We ran DFT-PBEsol on the scandium rhodium boride ScRh3B2 [#191] and found that its density of states N(E) averaged over approximately EF ± 0.2 eV is 0.436 states/eV per atom, its G_VRH is 114.2 GPa, its Young's modulus E in the Hill approximation is 295.8 GPa, its c11 is 404.9 GPa, its c12 is 126.8 GPa and its c13 is 190.4 GPa.
We ran MACE-MPA-0 (machine-learned potential) on the yttrium ruthenium silicide Y2RuSi [#38] and found that its bulk modulus B0 is 76 GPa.
When IrPt5 [C2/m] is calculated with DFT (r2SCAN), the lattice parameter a is 9.176 Å, the b-axis length is 2.777 Å, the c lattice constant is 7.859 Å, the ρ_calc is 21.39 g/cm^3, the mean nearest-neighbour (NN) spacing is 2.739 Å and the lattice angle β of the conventional cell is 115.1 deg.
We ran optB86b-vdW on the potassium indium phosphide K3InP2 [#72] (remark: doubtful: it includes the strain energy of another functional's geometry) and found that its E_f is -0.4 eV/atom.